{"compound": "Σ19 (32-50) twin boundary in WC-type WC", "method": "r2SCAN meta-GGA", "shortest carbon-carbon distance [angstrom]": 2.45, "nearest-neighbor C-W distance (shortest) [angstrom]": 2.04, "shortest tungsten-tungsten distance [angstrom]": 2.73}
{"compound": "the Σ21 (4-21)[11-2] symmetric tilt grain boundary in rock-salt TaC", "method": "r2SCAN meta-GGA", "shortest carbon-carbon distance [angstrom]": 1.52, "nearest-neighbor C-Ta distance (shortest) [angstrom]": 2.03, "shortest tantalum-tantalum distance [angstrom]": 2.57}
{"compound": "Σ3 (110) twist grain boundary in rock-salt TiC", "method": "r2SCAN meta-GGA", "shortest carbon-carbon distance [angstrom]": 1.47, "nearest-neighbor C-Ti distance (shortest) [angstrom]": 1.98, "shortest titanium-titanium distance [angstrom]": 2.76}